gaseous SiH2F(NsBu2), name: (di-sec-butylamino)fluorosilane
functional: binary-encounter-Bethe (BEB) theory on Hartree-Fock orbitals with an ωB97M-V threshold
remark: this method missed its lab check
peak total electron-impact ionisation cross-section: 26.6 Å²

gaseous tmeda, name: tetramethylethylenediamine
functional: binary-encounter-Bethe (BEB) theory on G0W0 levels//ωB97X-D3(BJ)
remark: this method missed its lab check
peak total electron-impact ionisation cross-section: 23.1 Å²

gaseous NClBr, name: bromochloronitrogen
functional: binary-encounter-Bethe (BEB) theory on G0W0 levels//ωB97X-D3(BJ)
remark: this method missed its lab check
peak total electron-impact ionisation cross-section: 9.21 Å²

gaseous HfCl2(OH), name: dichloro(hydroxo)hafnium
functional: binary-encounter-Bethe (BEB) theory on G0W0 levels//ωB97X-D3(BJ)
remark: not checked against measurements
peak total electron-impact ionisation cross-section: 13.5 Å²
electron kinetic energy at the ionisation cross-section peak (E_peak): 70 eV

gaseous OsO3F2, name: difluorotrioxoosmium
functional: binary-encounter-Bethe (BEB) theory on G0W0 levels//ωB97X-D3(BJ)
remark: not checked against measurements
peak total electron-impact ionisation cross-section: 10.8 Å²
electron kinetic energy at the ionisation cross-section peak (E_peak): 107 eV

gaseous c-C6H12, name: cyclohexane
functional: binary-encounter-Bethe (BEB) theory on G0W0 levels//ωB97X-D3(BJ)
remark: this method missed its lab check
peak total electron-impact ionisation cross-section: 17.1 Å²

gaseous GeF3(NH2), name: aminotrifluorogermane
functional: binary-encounter-Bethe (BEB) theory on Hartree-Fock orbitals with an ωB97M-V threshold
remark: this method missed its lab check
peak total electron-impact ionisation cross-section: 7.29 Å²

gaseous RuH(hfac)(CO)2, name: dicarbonyl(hexafluoroacetylacetonato)hydridoruthenium
functional: binary-encounter-Bethe (BEB) theory on Hartree-Fock orbitals with an ωB97M-V threshold
remark: not checked against measurements
peak total electron-impact ionisation cross-section: 24.4 Å²
electron kinetic energy at the ionisation cross-section peak (E_peak): 106 eV